Computed values

Ga$_{5}$PtRh$_{4}$ (space group P4/mmm, no. 123) by r²SCAN → cell volume per atom 13.8 Å³/atom